DFT results

MgZn2S3 (Cmc21)
functional: r2SCAN meta-GGA
phononic thermal conductivity κ_ph parallel to the crystallographic a axis at 300 K from the BTE at the r2SCAN level: 14.41 W/mK
κ_ph(300 K) parallel to b from the Peierls–Boltzmann equation at the r²SCAN level: 15.50 W/mK
phonon thermal conductivity along the c axis at 300 K from r2SCAN Boltzmann transport calculations: 16.84 W/mK
phonon mean free path at 50% cumulative lattice thermal conductivity at 300 K (BTE, r2SCAN): 281.2 nm
isotopically pure average lattice thermal conductivity at 300 K (r2SCAN, BTE): 16.05 W/mK
four-phonon scattering fraction for heat-carrying modes at 300 K from the Boltzmann transport equation with r2SCAN: 10.0 %

O9Sr4Ta2 (No. 165)
functional: r2SCAN meta-GGA
phononic thermal conductivity κ_ph parallel to the crystallographic a axis at 300 K from the BTE at the r2SCAN level: 1.69 W/mK
κ_ph(300 K) parallel to b from the Peierls–Boltzmann equation at the r²SCAN level: 1.69 W/mK
phonon thermal conductivity along the c axis at 300 K from r2SCAN Boltzmann transport calculations: 2.07 W/mK
phonon mean free path at 50% cumulative lattice thermal conductivity at 300 K (BTE, r2SCAN): 10.2 nm
isotopically pure average lattice thermal conductivity at 300 K (r2SCAN, BTE): 1.83 W/mK
four-phonon scattering fraction for heat-carrying modes at 300 K from the Boltzmann transport equation with r2SCAN: 6.3 %